formula & symmetry & system & theory & remark & result \\
\hline
Ti3WAu2 & P4/mmm & - & LDA & doubtful: it includes the strain energy of another functional's geometry & ΔH$_f$ -0.31 eV/atom \\
Ta2NiIrPt2Zn2 & C222 & -0.8% biaxial strain in the (001) plane & r²SCAN & - & first-shell Pt bond distance (max.) 2.836 Å; perpendicular strain ε$_⊥$ along the (001) normal 0.771 % \\
trigonal Cd$_6$S$_5$Se & P31m, No. 157 & - & r²SCAN+D3(BJ) & - & softest optical mode frequency at q = 0 (negative if unstable) 38.85 cm-1; mean clamped-ion dielectric constant 5.553; zero-frequency electronic refractive index (directional average) 2.356 \\
tetragonal Ti$_3$Pt$_4$ & I4/mmm, No. 139 & -1.6% uniaxial strain parallel to [100] & HSEsol & - & calculated VBM–CBM gap 0.00 eV \\